formula  symmetry  theory  r2SCAN-calculated ε_inf
Ca2Hf3O8  C2/m  r²SCAN  3.60
monoclinic scandium monosilicate  P2_1/c, no. 14  r²SCAN  3.79